{"compound": "NiCoTe2", "space_group": "P-3m1", "system": "-2% [0001] uniaxial strain", "method": "SevenNet-l3i5 (machine-learned potential)", "energy relative to the unstrained cell [meV/atom]": 3.605, "uniaxial stress, positive in tension [GPa]": -3.241}
{"compound": "ZnCd2MgO4", "space_group": "P3m1", "system": "under biaxial strain of -3% in the (0001) plane", "method": "DFT (PBEsol)", "energy relative to the unstrained cell [meV/atom]": 11.54, "mean in-plane stress, positive in tension [GPa]": -4.440}
{"compound": "CrAsS4", "system": "nanosheet, in-plane ε_xx = ε_yy = +1.5%", "method": "MACE-MPA-0 (machine-learned potential)", "remark": "not the ground state", "energy relative to the unstrained cell [meV/atom]": 3.267, "mean in-plane stress, positive in tension [N/m]": 0.978}
{"compound": "ordered Sc0.5Ga0.5N", "space_group": "P3m1", "system": "(11-20) in-plane biaxial strain of +4.5%, no out-of-plane cell relaxation", "method": "MACE-MPA-0 (machine-learned potential)", "energy relative to the unstrained cell [meV/atom]": 38.48, "mean in-plane stress, positive in tension [GPa]": 9.858}
{"compound": "PbCdSc4", "space_group": "P-6m2", "system": "+3% [1-100] uniaxial strain", "method": "PET-MAD-S 1.6 (machine-learned potential)", "energy relative to the unstrained cell [meV/atom]": 4.396, "uniaxial stress, positive in tension [GPa]": 1.809}
{"compound": "Sn4Cu3Au", "space_group": "P-6m2", "system": "under +1.8% shear between [1-100] and [0001]", "method": "PET-OMAD-S (machine-learned potential)", "energy relative to the unstrained cell [meV/atom]": 0.859, "shear stress [GPa]": 0.778}
{"compound": "PtHfS4", "space_group": "P2/m", "system": "under biaxial strain of +1.6% in the (001) plane", "method": "MACE-MPA-0+D3(BJ) (machine-learned potential)", "energy relative to the unstrained cell [meV/atom]": 3.614, "mean in-plane stress, positive in tension [GPa]": 1.783}
{"compound": "B20 CoSi", "space_group": "P213", "system": "-3% uniaxial strain along [110]", "method": "DFT (PBEsol)", "energy relative to the unstrained cell [meV/atom]": 10.50}
{"compound": "cubic TaNaO3", "space_group": "Pm-3m", "system": "under +3% shear between [110] and [001]", "method": "DFT (PBE)", "energy relative to the unstrained cell [meV/atom]": 2.808, "shear stress [GPa]": 2.374}
{"compound": "W2MoS3Se3", "system": "sheet, +1.2% uniaxial strain in its plane, at right angles to a shortest lattice vector", "method": "GFN1-xTB (tight binding)", "energy relative to the unstrained cell [meV/atom]": 1.322, "uniaxial stress, positive in tension [N/m]": 1.130}
{"compound": "ordered HgSe0.5Te0.5", "space_group": "P3m1", "system": "+2.4% axial strain along [11-20] at fixed cross-section", "method": "DFT-LDA", "energy relative to the unstrained cell [meV/atom]": 3.697, "uniaxial stress, positive in tension [GPa]": 1.583}
{"compound": "ordered Ga0.5Al0.5As", "space_group": "R3m", "system": "under biaxial strain of -1.6% in the (0001) plane", "method": "DFT (PBEsol)", "energy relative to the unstrained cell [meV/atom]": 6.146, "mean in-plane stress, positive in tension [GPa]": -2.687}